MnGaGe (space group P4/nmm), (001) in-plane biaxial strain of +1.2%
functional: LDA+SOC
density of states within about 0.2 eV of the Fermi level: 0.758 states/eV per atom
largest spin moment on one atom: 1.589 μB
largest orbital moment on one atom, in size: 0.024 μB
measured: unstrained MnGaGe (Cu2Sb type, P4/nmm): ordered moment 1.66 μB (for Mn, M(I) site)